First-principles data

| Formula | Space group | Functional | Computed band gap [eV] |
|---|---|---|---|
| tetragonal Cs2CdSn | P42/m, tetragonal | HSE06 hybrid DFT | 1.06 |
| monoclinic SrCu10O6 | C2, monoclinic | r2SCAN+U | 1.10 |